DFT results

Crystal  Space group  Method  Computed minimum direct band gap [eV]
strontium aluminum niobate (Sr2AlNbO6)  No. 87  DFT-HSE06  4.587